Calculated properties

Hf3AsN [Cmcm, no. 63] | DFT (r2SCAN) | number of electrons in occupied 5d states per Hf atom 2.9 | mean energy of the filled hafnium 5d states measured from the Fermi level -2.85 eV | number of electrons in occupied 4s states per As atom 1.4 | mean energy of the filled arsenic 4s states measured from the Fermi level -12.62 eV | number of electrons in occupied 4p states per As atom 3.6 | mean energy of the filled arsenic 4p states measured from the Fermi level -4.69 eV